Computed values

GGA-PBEsol gives Cs3HF2 (Immm) a bulk elastic modulus of 19 GPa.
DFT-LDA gives Sn3GeI8 (R-3m) a bulk elastic modulus of 17 GPa.
PET-OMat-S (machine-learned potential) predicts that monoclinic Ta3NbP4 (C2, monoclinic) has a bulk elastic modulus of 202 GPa.
SevenNet-0 (machine-learned potential) predicts that tetragonal RuCuAl4 (P4/mmm, tetragonal) has a bulk elastic modulus of 109 GPa.
rigid-ion Morse (force field) predicts that tetragonal Ba2SrCaTi4O12 (I4/mmm, tetragonal) has a bulk elastic modulus of 167 GPa.
GGA-PBE gives tetragonal ZnCdO2 (P4/mmm, tetragonal) a bulk elastic modulus of 141 GPa.
GGA-PBEsol gives cubic Cr6Cu2CN (Fm-3m, cubic) a bulk elastic modulus of 261 GPa.
GGA-PBE gives rhombohedral TaNbMo3 (R3m, rhombohedral) a bulk elastic modulus of 230 GPa.
PET-OMat-S (machine-learned potential) predicts that In3GaSbP3 (R3m) has a bulk elastic modulus of 54 GPa.
GGA-PBEsol gives monoclinic Sn2SiGe3 (Cm, monoclinic) a bulk elastic modulus of 61 GPa.
PET-OMat-S (machine-learned potential) predicts that monoclinic Hg2As3I (C2/c, monoclinic) has a bulk elastic modulus of 30 GPa.
MACE-MPA-0 (machine-learned potential) gives HfZr3Nb2N6 (P-6m2) a bulk elastic modulus of 295 GPa.
MACE-MPA-0 (machine-learned potential) gives Ta2NbN3 (Amm2) a bulk elastic modulus of 411 GPa.
vdW-DF-cx gives zinc-blende ZnTe a bulk elastic modulus of 49 GPa. Experimentally, ZnTe (F-43m) has a bulk modulus of 50 GPa.
GGA-PBEsol predicts that Cs2TeBrCl5 (I4mm) has a bulk elastic modulus of 11 GPa.
PET-OMat-S (machine-learned potential) gives tetragonal Pd3Pt5 (I4/mmm, tetragonal) a bulk elastic modulus of 214 GPa.
PET-OMAD-S (machine-learned potential) predicts that orthorhombic Zn4Te3Se (Amm2, orthorhombic) has a bulk elastic modulus of 51 GPa.
r²SCAN gives BaNb2O6 (P-31m) a bulk elastic modulus of 94 GPa.
PET-OMat-S (machine-learned potential) predicts that orthorhombic Ni2GeSi (Pmc2_1, orthorhombic) has a bulk elastic modulus of 148 GPa.
DFT-LDA gives rhombohedral GaAlSe3 (R32, rhombohedral) a bulk elastic modulus of 76 GPa.
GFN1-xTB (tight binding) gives monoclinic InGa2Al3P3As3 (Cm, monoclinic) a bulk elastic modulus of 62 GPa.
SevenNet-l3i5 (machine-learned potential) gives TaNbV2P4 (Cm) a bulk elastic modulus of 166 GPa.
GGA-PBEsol gives NbW3C4 (Pm-3m) a bulk elastic modulus of 375 GPa.
GGA-PBEsol gives monoclinic Sc3In2N5 (C2/m, monoclinic) a bulk elastic modulus of 198 GPa.